optB88-vdW on rev-vdW-DF2 geometries run on (001) face of bare monoclinic HfO2, ordered monolayer of the thiol C18H38S (R-SH → RS* + H*, R = octadecyl, H* on a surface anion), areal density 3.79 nm⁻², 1-molecule supercell (remark: this kind of calculation missed its lab check; such changes were mostly too negative) finished: vacuum level shift ΔE_vac on coating, excluding band bending = -1.21 eV
r2SCAN meta-GGA run on amorphous In-Ga-Zn oxide (In:Ga:Zn = 4:1:1), O atom (bonded to 1 In, 1 Ga and 2 Zn; 3.67 Å from the defect) at interstitial H (charge -1; as a hydroxyl; nearest metals In at 2.6 Å, In at 2.6 Å, Zn at 2.7 Å, In at 2.8 Å and In at 2.8 Å) (remark: such values missed their lab check; a learned potential made the glass; metals trap two of the electrons, and in HSE06 such forms are almost never as stable as charge +1) finished: ¹⁷O quadrupole coupling constant (C_Q) = -2.98 MHz, quadrupole asymmetry parameter η = 0.84
LAK on r²SCAN geometries run on a-In-Ga-O (cation ratio In:Ga = 1:5), O atom (bonded to 1 In and 3 Ga; 2.52 Å from the defect) at an O vacancy (charge +2; the missing O was bonded to 2 In and 2 Ga; nearest metals Ga at 2.0 Å, In at 2.4 Å, In at 3.0 Å, Ga at 3.1 Å and In at 3.3 Å) (remark: such values missed their lab check; a learned potential made the glass; includes a lasting rearrangement of the glass) finished: ¹⁷O quadrupole coupling constant (C_Q) = 4.27 MHz
r²SCAN+rVV10 run on bare TiC(100), etch step ClF3(g) → ClF (on 1 Ti) + 2 F (each on 1 Ti) (ClF3 breaking its Cl-F bond), 1.21 nm² cell (remark: not checked against measurements) finished: reaction energy with the separated reactants as the zero of energy = -5.34 eV
PBE0-D3(BJ) run on the gas-phase reaction InH2(NHtBu) → InH + tBuNH2 (remark: not checked against measurements) finished: enthalpy of reaction at 298 K = 22.5 kJ/mol, entropy of reaction at 298 K and 1 bar = 138 J/(mol K)
r2SCAN meta-GGA run on amorphous InGaZnO4 (cooled at 3 K/ps), O atom (bonded to 1 In, 1 Ga and 2 Zn at 1.82 to 2.31 Å), defect-free, quenched sample 5 (remark: such values missed their lab check; a learned potential made the glass) finished: ¹⁷O quadrupole coupling constant (C_Q) = 3.34 MHz, quadrupole asymmetry parameter η = 0.45
transition-state theory on rev-vdW-DF2//r²SCAN+rVV10 run on Si(100)-(2×1), with one H on each dimer atom, bis(2,4-dimethylpentadienyl)ruthenium adsorbed, 1.18 nm² cell, gas at 10 Pa (remark: not checked against measurements; crowded by its periodic images) finished: log10 θ_mol,eq (fractional, non-reactive) at 250 °C = -8.7
rev-vdW-DF2 run on WF6 on bare beta-Mo2N(001), undissociated, 0.69 molecules/nm² (remark: the same calculation in r2SCAN+rVV10 missed its lab check; the surface is metastable, as it has a lower form) finished: adsorption energy (negative if bound) = -2.65 eV
RPBE run on interstitially dissolved fluorine at the asymmetric 70° boundary between (10 -6 -4 1) and (8 -6 -2 -9) facing planes in hcp ruthenium, site at rank 72 of 79 in descending stability according to a machine-learned interatomic potential, solute atoms per area 0.99 nm⁻² (remark: not checked against measurements; it moved off that site as it relaxed) finished: segregation energy vs. lowest-energy bulk site in Ru (E_seg < 0: bound) = -1.45 eV
ωB97M-V//ωB97X-D3(BJ) run on gas-phase dissociative electron attachment e⁻ + 1-C4H8 → CH3CH2CHCH + H⁻, parent molecule: 1-butene (remark: not checked against measurements) finished: thermochemical threshold at 0 K = 3.96 eV
a collision-limit estimate on CCSD(T)//PBE0-D3(BJ) run on gas-phase reaction SnCl3(NH2) → SnCl2(NH2) + Cl (remark: not checked against measurements) finished: log₁₀ of the upper-bound high-pressure-limit rate coefficient in s⁻¹ at 200 °C = -21.8, log₁₀ of the upper-bound high-pressure-limit rate coefficient in s⁻¹ at 300 °C = -15.0, log₁₀ of the upper-bound high-pressure-limit rate coefficient in s⁻¹ at 400 °C = -10.3
r2SCAN meta-GGA run on SiC (space group F-43m, #216), intrinsic stacking fault on (111), with a periodicity of 50 Å (remark: not checked against measurements; a shift away from the gap comes only from the repetition; not converged with the faults' spacing) finished: calculated bandgap narrowing = 0.034 eV, valence band maximum relative to that of the perfect crystal = 0.060 eV, conduction band minimum relative to that of the pristine bulk = 0.026 eV